crystal  space group  system  method  remark  result
(101) surface of α-cristobalite SiO₂ with 4.9 Q³ silanols per nm²  -  reaction O-Sn(NMe2)3* + N2H4 → O-Sn(NMe2)2(NHNH2)* + HNMe2 (co-reactant's ligand exchange; following O-H* + Sn(NMe2)4 → O-Sn(NMe2)3* + HNMe2; the grafted Sn is bonded to one O of the surface), slab area 1.63 nm² per cell  HSE06-D3(BJ)//r2SCAN+rVV10 with a ωB97M-V cluster correction  r2SCAN+rVV10 missed its lab check on barriers; a barrierless path may exist  activation energy Ea measured from the adsorbed state 0.16 eV; barrier height measured from the separated reactants -0.62 eV; reverse barrier height measured from the adsorbed product state 0.05 eV; effective barrier with desorption included (largest climb from any state to a later one along the reaction path) 0.71 eV
gaseous Mo(vtms)(CO)4  -  name: tetracarbonyl(vinyltrimethylsilane)molybdenum  PBE0-D3(BJ)//ωB97X-D3(BJ)  not checked against measurements  anion VDE 2.17 eV
rutile-phase TiO₂ containing 1 Y and 1 Sb in place of Ti atoms per 16 formula units  -  clamped single-domain crystal at 0 K, lowest-energy atomic arrangement found, optimized at zero stress, space group Cm, referred to ideal rutile axes a ≤ b  DFT (PBEsol)  the same calculation in r2SCAN+rVV10 missed its lab check; the rutile cell can't hold a distortion that may lower it; a very soft mode makes the permittivity uncertain along one axis; functionals disagree on how polar it is; the cell is polar, so this may be a frozen ferroelectric's response; undoped rutile TiO2 comes out much too soft  lowest principal static dielectric constant 125; intermediate principal value of the static permittivity tensor 175; largest principal zero-frequency dielectric constant 366
clean (111) surface of rhodium  -  band of the bend of SiH bonded to three Rh (2 modes per cell) at the reacting site before the step SiH3* → SiH2* + H* (earlier: SiH4 dissociates at its bond to H), supercell cross-section 1.0 nm²  rev-vdW-DF2  not checked against measurements; two H had left the Si atom beforehand, which the equation doesn't show  out-of-plane IR intensity per cell 0.0 km/mol
a-In-Ga-O (cation ratio In:Ga = 1:1)  -  O atom (neighbours Ga at 1.90 Å (which has 4 O), Ga at 1.94 Å (4 O), Ga at 2.03 Å (6 O), In at 2.38 Å (6 O); 3.9 Å from the defect) at an O vacancy (charge +2; the missing O was bonded to 3 Ga; nearest metals Ga at 2.2 Å, Ga at 2.2 Å, Ga at 2.8 Å, Ga at 2.9 Å and Ga at 3.5 Å)  DFT (r2SCAN)  not checked against measurements; a learned potential made the glass; without the cell's charged background, about 0.2 eV higher per unit of positive charge; with the core hole its sign may differ  O 1s binding energy shift in the initial-state approximation, relative to the O mean in the pristine film 1.02 eV; initial-state ΔBE(O 1s) vs. the same atom without the defect 0.70 eV
the gas-phase dissociative ionization e⁻ + Co(MeCp)(chd) → Co(MeCp)⁺ + chd + 2 e⁻  -  chd: 1,3-cyclohexadiene  PBE0-D3(BJ)//ωB97X-D3(BJ)  not checked against measurements; the double hybrid and the other functionals disagree  thermodynamic threshold (T = 0 K) 8.94 eV
amorphous 5:1:3 indium-gallium-zinc oxide  -  O atom (bonded to 2 In and 2 Zn; 2.92 Å from the defect) at an O vacancy holding one H (charge +1; as H on metal; the missing O was bonded to 4 In; nearest metals In at 2.0 Å, In at 2.0 Å, In at 2.3 Å, In at 3.6 Å and In at 3.6 Å)  HSE06 on r2SCAN geometries  such values missed their lab check; a learned potential made the glass  ¹⁷O C_Q 2.81 MHz
breaking of the silicon–silicon bond in SiH₃-SiH₃ (a molecular model of silicon) by the OH⁻ ion in water  -  6 additional explicit water molecules, 1 M etchant, associative mechanism  PBE0-D3(BJ)/SMD//B3LYP-D4  this method missed its lab check  ΔG‡(25 °C, largest rise from reactants or any earlier minimum) 49.3 kJ mol⁻¹; lg(k/s⁻¹) per bond from Eyring theory at 25 °C and c(etchant) = 1 mol/L 4.2
4H-SiC  P6₃mc, no. 186  C-on-Si antisite defect complexed with Si-site Sc, 4H polytype, charge 0, spin 1/2, on the hexagonal site of Si and the quasi-cubic site of Si, about Cs symmetry, nucleus: C with 3 Si at 1.86 to 1.87 Å, with the most spin  hybrid DFT (HSE06)  -  A_iso(¹³C) 89.1 MHz; ¹³C anisotropic hyperfine parameter b (A∥ = a + 2b) 60.6 MHz; Voronoi atomic spin population ρ 0.693 electrons; local s-channel spin population (PAW-sphere projection) 0.024 electrons; integrated p spin density inside the atomic PAW sphere 0.343 electrons
hexagonal La2O3  P-3m1  Hf on La's site next to Y on La's site, charge 0, spin 1/2, about C1 symmetry, nucleus: La with 7 O at 2.37 to 3.14 Å, with the most spin  r2SCAN on HSE06 geometries  the isotropic part lacks core polarization  isotropic part of the ¹³⁹La hyperfine tensor 65.9 MHz; ¹³⁹La dipolar hyperfine term A_dip (A∥ = A_iso + 2A_dip) 7.21 MHz
a parallel bilayer of CdI2 midway between AbC AbC and AbC BcA stacking  -  sites lettered from the bottom, anions in capitals  r2SCAN+rVV10  not checked against measurements  stacking energy relative to AbC AbC 16.29 meV per unit cell; van der Waals gap (distance between facing atomic planes) 3.638 angstrom
reaction AlH(iPr-amd)* → Al(iPr-amd)* + H* on Al-terminated NiAl(100)  -  iPr-amd: N,N'-diisopropylacetamidinate  harmonic transition-state theory on r2SCAN+rVV10//rev-vdW-DF2  the same calculation in rev-vdW-DF2 missed its lab check on barriers  log10(kf/s⁻¹) at 200 °C 0.3; log10(kf/s⁻¹) at 300 °C 2.7; log10(kf/s⁻¹) at 400 °C 4.4; log₁₀(k_−1/s⁻¹), reverse step, per site with θ = 1 for each reacting adsorbate, T = 300 °C 2.5
single hafnium atom on the (0001) face of rhenium  -  -  DFT (PBEsol)  the same calculation in r2SCAN+rVV10 missed its lab check on barriers  Ed (hopping, easiest direction) 0.262 eV
*TiF₄ + *H → *TiF₃ + *HF on the mixed Si/Ti-terminated Ti₅Si₃(0001) surface  -  -  harmonic transition-state theory on optB88-vdW//rev-vdW-DF2  the same calculation in rev-vdW-DF2 missed its lab check on barriers; the program warned about an electronic state  log₁₀(k1/s⁻¹), forward step, per site with θ = 1 for each adsorbed reactant, T = 200 °C -17.7; log₁₀(k1/s⁻¹), forward step, per site with θ = 1 for each adsorbed reactant, T = 300 °C -12.3; log₁₀(k1/s⁻¹), forward step, per site with θ = 1 for each adsorbed reactant, T = 400 °C -8.5; log₁₀(k_−1/s⁻¹), reverse step, per site with θ = 1 for each reacting adsorbate, T = 300 °C 7.1
clean (0001) surface of cobalt  -  Al atom (bonded to C and Cl, and to 3 Co of the surface) of intact adsorbed AlMe2Cl, 1.19 nm⁻² coverage  r2SCAN on r2SCAN+rVV10 geometries  partly dissociated, with a bond stretched by over 18%; at best metastable, as a reacted form is lower  Bader charge on Al in the ground state 2.01 e; Bader atomic charge q(Al) in the core-hole final state, hole charge counted 1.25 e; Bader electron gain ΔN of the adsorbate in response to core ionization (overestimates the transferred charge) 1.46
zinc-blende BP  F-43m  Bi on B's site, with the pure elements as reservoirs  hybrid DFT (HSE06)  not checked against measurements  defect formation energy with EF halfway between the VBM and CBM 7.66 eV; favored charge state for the Fermi level at the gap center 1 e; E_form at the VBM (q = +2) 5.85 eV; E_form at the VBM (q = +1) 6.68 eV; E_form at the VBM (q = 0) 7.98 eV
alpha-Al₂O₃  -  Al-site Si complexed with Al-site Zr, charge -1, spin 1/2, about C1 symmetry, nucleus: Zr with 6 O at 2.10 to 2.23 Å, part of the defect and with the most spin  DD-PBE0 on HSE06 geometries  hardly checked against measurements for such a metal; this charge is never the stable one; much of the isotropic part may be the PAW potential's error; the isotropic part is numerically unsure by about 3 MHz; the orbital term is left out, and may be large; the isotropic part lacks core polarization  a_iso(⁹¹Zr) 135 MHz
SiGe (F-43m) with Mn replacing 1.56% of the Ge atoms (3.7×10²⁰ cm⁻³)  -  ordered alloy supercell, periodic charge-neutral doping, pristine r2SCAN lattice constants, SOC not included  LAK on r2SCAN geometries  not checked against measurements; its carriers are neither clearly free nor bound; the valence band edge is ill-defined  doping-induced shift of the lowest level of the split valence band edge (majority spin) -0.177 eV; spectral weight of the lowest level of the split valence band edge (majority spin) 66 %; doping-induced energy shift of the second-lowest VBM sublevel, majority spin 0.576 eV; 2nd-lowest Ev sublevel spectral weight (majority spin) 32 %
Al₃YN₄  Cm, no. 8  Al-site Au, alloy with ordered site occupancy, 2a crystallographic site with 4 adjacent nitrogen atoms, 1.96 Å away on average  hybrid DFT (HSE06)  spin-orbit coupling matters here, and is left out; less sure for a partly filled d or f shell; a charge may not be stable; the carriers may be the host's own; the host's gap may be too narrow  E(4+/3+) - E_VBM 0.28 eV; E_CBM - E(4+/3+) 3.45 eV
an antiparallel bilayer of CdI2-type ZnCl2 in AbC AcB stacking  -  sites lettered from the bottom, anions in capitals  optB86b-vdW  not checked against measurements  valence band maximum with respect to the top-surface vacuum level -7.895 eV; conduction band minimum relative to the top vacuum level -3.555 eV
HI* → H* + I* elementary step on the (110) facet of ZrAl₃ in the D0₂₃ structure (Al termination)  -  -  rev-vdW-DF2  this method missed its lab check  transition-state energy relative to the adsorbed reactant 0.00 eV; TS energy vs. gas-phase reactant -0.39 eV
Ba-site co-substituted BaZrO₃ perovskite (1 La + 1 Li, 8-f.u. cell)  -  cell relaxed to zero stress, most favorable configuration found, in space group Pm, pseudocubic coordinate system with a ≤ b ≤ c  r2SCAN+rVV10  this method missed its lab check; the cell is polar, so this may be a frozen ferroelectric's response  a-axis soft-mode frequency 38 cm⁻¹; soft-mode frequency along the b axis 123 cm⁻¹; wavenumber of the soft transverse optical phonon polarised along c 38 cm⁻¹; relative contribution of the soft mode to the lattice dielectric constant along a 0.48; soft-mode fraction of the ionic dielectric tensor component ε_ion,bb 0.10; relative weight of the soft mode in the phonon part of the permittivity (E ∥ c) 0.55
second transition state in the aqueous cleavage of the Si-H bond of Si(SiH3)3-H (a cluster model of silicon) by HF  -  2 further explicit waters, etchant at 1 mol/L, associative path; at this point: Si-H breaks and 2 H transfers  B3LYP-D4/C-PCM  -  Si–H_LG distance (LG: leaving group) 1.741 angstrom; absolute value of the imaginary frequency 884 cm⁻¹
Al₃Ru₂  I4/mmm, no. 139  Ru-site Ni  optB86b-vdW on r2SCAN geometries  not checked against measurements  Ni impurity formation energy, referenced to bulk Ni and bulk Ru 0.29 eV
Ru-site Al at the [11̄0] symmetric tilt Σ3 (112) grain boundary in CsCl-type RuAl  -  substituting on the most compressed Ru site, one antisite atom per 0.87 nm²  DFT (r2SCAN)  not checked against measurements; the host has moments that may be an artifact  solute segregation energy, referenced to a substitutional site in bulk RuAl (negative values favour segregation) 0.43 eV
(001)-oriented monoclinic HfO₂ after surface hydroxylation (7.6 × 10¹⁴ OH/cm² in bridging sites)  -  C atom (in C7H12HfNO; bonded to H, 2 C and Hf; one of 5 alike) of the adsorbed product of the step O-Hf(C5H5)(NMe2)2* + H2O → O-Hf(C5H5)(NMe2)(OH)* + HNMe2 (earlier: HfCp(NMe2)3 binds at O-H and loses NMe2 as HNMe2), 0.95 nm⁻² coverage  HSE06 ΔSCF on r2SCAN+rVV10 geometries  not checked against measurements; the product may have lower forms  BE(C 1s) − BE(C 1s of C bonded to H, 2 C and Hf in gaseous HfCp(NMe2)3) 0.04 eV
NbN  Fm-3m  in shear on (111) along [-1-12], other stresses relaxed  DFT (r2SCAN)  in r2SCAN the structure is unstable, or nearly so, even before it's strained  initial shear modulus 133 GPa
a-In-Zn-O (cation ratio In:Zn = 1:5)  -  14 O atoms (those within 4 Å of the defect) at an O vacancy holding one H (charge +1; as H on metal; the missing O was bonded to 1 In and 3 Zn; nearest metals In at 2.0 Å, Zn at 2.1 Å, Zn at 2.3 Å, Zn at 3.1 Å and Zn at 3.2 Å)  DFT (r2SCAN)  not checked against measurements; a learned potential made the glass; without the cell's charged background, about 0.2 eV higher per unit of positive charge  average defect-induced change in the initial-state O 1s binding energy of the same atoms 0.03 eV
a-In-Zn-O (cation ratio In:Zn = 2:1)  -  96 O atoms, pristine, quenched model 5  DFT (r2SCAN)  not checked against measurements; a learned potential made the glass  average initial-state chemical shift in O 1s binding energy for the 4 atoms coordinated to 2 In and 1 Zn, with respect to the mean over all oxygen atoms -0.21 eV; average initial-state chemical shift in O 1s binding energy for the 24 atoms coordinated to 2 In and 2 Zn, with respect to the mean over all oxygen atoms 0.09 eV; average initial-state O 1s binding energy shift of the 12 atoms coordinated by 3 In, relative to the average over all O atoms -0.07 eV; average initial-state chemical shift in O 1s binding energy for the 34 atoms coordinated to 3 In and 1 Zn, with respect to the mean over all oxygen atoms -0.01 eV; average initial-state O 1s binding energy shift of the 14 atoms coordinated by 4 In, relative to the average over all O atoms -0.01 eV; average initial-state chemical shift in O 1s binding energy for the 3 atoms coordinated to 1 In and 2 Zn, with respect to the mean over all oxygen atoms -0.31 eV
ring-opening reaction of cyclo[CCCHCHCH]* to adsorbed CCHCHCHC over Ir(100)  -  -  harmonic transition-state theory on optB88-vdW//rev-vdW-DF2  the same calculation in rev-vdW-DF2 missed its lab check on barriers  log10(kf/s⁻¹) at 200 °C 5.8; log10(kf/s⁻¹) at 300 °C 7.3; log10(kf/s⁻¹) at 400 °C 8.3; log10(k_−1/s⁻¹), reverse step, T = 300 °C 4.1
the aqueous cleavage of the Si-N bond of SiF3-NHSiH3 (a cluster model of silicon nitride) by F⁻  -  2 further explicit waters, etchant at 1 mol/L, an alternative to the lowest path found, associative path  PBE0-D3(BJ)/SMD//B3LYP-D4  this method missed its lab check; ωB97M-V's Si-N barriers are far below those from measured etch rates  ΔG‡(25 °C, largest rise from reactants or any earlier minimum) 37.4 kJ mol⁻¹
gas-phase reaction Mg(SiH3)2 → Mg(SiH3) + SiH3  -  -  a collision-limit estimate on ωB97M-V//PBE0-D3(BJ)  not checked against measurements  upper-limit estimate of log10(k∞ / s⁻¹) at T = 400 °C -1.8